Si substituting for S in free-standing monolayer GaS was studied in r²SCAN+rVV10 (remark: not checked against measurements), where its formation energy when neutral (from diamond-structure Si and α-S) equals 3.59 eV.
Within r²SCAN+rVV10, Ta on Mo's site in free-standing monolayer MoS2 (2H) under 2% biaxial compression (remark: not checked against measurements) is found to have a formation energy when neutral (from bcc Ta and bcc Mo) of -0.12 eV.
Zn on B's site beside an adatom of H in free-standing monolayer h-BN was studied in HSE06 (remark: depends on the cell's size; a lower bound, as the guest's own compounds aren't counted; not checked against measurements), where its formation energy when neutral (B-rich, with Zn from hcp Zn and H from H2 gas) equals 5.07 eV and its formation energy when neutral (N-rich, with Zn from hcp Zn and H from H2 gas) equals 2.40 eV.
Within rev-vdW-DF2, F substituting for Te in free-standing monolayer GaTe (remark: a lower bound, as the guest's own compounds aren't counted; not checked against measurements) is found to have a formation energy when neutral (Ga-rich, with F from F2 gas) of -2.09 eV and a formation energy when neutral (Te-rich, with F from F2 gas) of -1.52 eV.
Within HSE06, As on Se's site in free-standing monolayer 1T-SnSe2 (remark: a lower bound, as the guest's own compounds aren't counted; not checked against measurements) is found to have a formation energy when neutral (Sn-rich, with As from solid As) of 1.34 eV and a formation energy when neutral (Se-rich, with As from solid As) of 1.94 eV.
Se-site In in free-standing 1T-PtSe2 single layer was studied in HSE06 (remark: depends on the cell's size; a hybrid suits the metal reservoir poorly; not checked against measurements), where its formation energy when neutral (from solid In and solid Se) equals 1.68 eV.
potassium adatom on free-standing single-layer 1T-HfSe2 was studied in r²SCAN+rVV10 (remark: depends on the cell's size; not checked against measurements), where its formation energy when neutral (from bcc K) equals -1.83 eV.
substitutional Nb on the Se site in freestanding 2H-MoSe2 monolayer was studied in HSE06 (remark: not checked against measurements), where its formation energy when neutral (from bcc Nb and solid Se) equals 3.91 eV.
Within r²SCAN+rVV10, a single Cl-for-S substitution at an inner site of unsupported monolayer TiS3 (remark: depends on the cell's size; a carrier spreads over the cell; not checked against measurements) is found to have a formation energy when neutral (from Cl2 gas and α-S) of -0.58 eV.
Within r²SCAN+rVV10, a single Cl adatom on a free-standing WS2 (2H) monolayer at 2% biaxial compression (remark: not checked against measurements) is found to have a formation energy when neutral (from Cl2 gas) of 0.50 eV.
the Co_W+O_Se complex, two substituents on neighbouring sites, in isolated free-standing monolayer 2H-WSe2 was studied in rev-vdW-DF2 (remark: not checked against measurements), where its formation energy when neutral (from hcp Co, O2 gas, bcc W and solid Se) equals 0.84 eV.
Within r²SCAN+rVV10, indium adatom on free-standing single-layer 1T-PtS2 (remark: not checked against measurements) is found to have a formation energy when neutral (from solid In) of 0.76 eV.
Within r²SCAN+rVV10, Nb-for-Pd substitution in suspended single-layer penta-PdSe2 (remark: not checked against measurements) is found to have a formation energy when neutral (from bcc Nb and fcc Pd) of 0.27 eV.
Within rev-vdW-DF2, a single Al atom adsorbed on free-standing puckered SnSe monolayer (remark: a carrier spreads over the cell; its spin or shape changed in this method; not checked against measurements) is found to have a formation energy when neutral (from fcc Al) of 1.50 eV.
CH3_Te defect in free-standing single-layer 2H-MoTe2 was studied in rev-vdW-DF2 (remark: the same atoms are lower as another defect; not checked against measurements), where its formation energy when neutral (from graphite, H2 gas and solid Te) equals 2.15 eV.
Within r²SCAN+rVV10, Se on S's site in free-standing monolayer GeS (puckered) (remark: a lower bound, as the guest's own compounds aren't counted; not checked against measurements) is found to have a formation energy when neutral (Ge-rich, with Se from solid Se) of -0.14 eV and a formation energy when neutral (S-rich, with Se from solid Se) of 0.18 eV.